Computed values

When hexagonal Sc3In is calculated with r2SCAN, the mean Bader charge on indium atoms is -2.51 e. We ran r2SCAN on Ca2Ir2Ga3 (C2/m) and found that its mean Bader charge on calcium atoms is 1.38 e, its mean Bader charge on iridium atoms is -1.56 e and its mean Bader charge on gallium atoms is 0.12 e. We ran r2SCAN+rVV10 on Cs7TaP4 (Pmn2_1) and found that its mean Bader charge on cesium atoms is 0.69 e, its mean Bader charge on tantalum atoms is 1.56 e and its mean Bader charge on phosphorus atoms is -1.59 e. We ran r2SCAN on Y2ZrS5 (Pnma) and found that its mean Bader charge on yttrium atoms is 2.03 e, its mean Bader charge on zirconium atoms is 2.19 e and its mean Bader charge on sulfur atoms is -1.25 e. When Zr2TcTl (P4/mmm) is calculated with r2SCAN, the mean Bader charge on zirconium atoms is 1.27 e, the mean Bader charge on technetium atoms is -1.54 e and the mean Bader charge on thallium atoms is -1.01 e. We ran r2SCAN on K3RhO3 (P-1) and found that its mean Bader charge on potassium atoms is 0.82 e, its mean Bader charge on rhodium atoms is 0.84 e and its mean Bader charge on oxygen atoms is -1.10 e. We ran r2SCAN on chalcopyrite ZnGeP2 (I-42d) and found that its mean Bader charge on zinc atoms is 0.66 e, its mean Bader charge on germanium atoms is 0.77 e and its mean Bader charge on phosphorus atoms is -0.71 e. We ran r2SCAN on Au3In2Sn (P2_1/m) and found that its mean Bader charge on gold atoms is -0.75 e, its mean Bader charge on indium atoms is 0.76 e and its mean Bader charge on tin atoms is 0.74 e.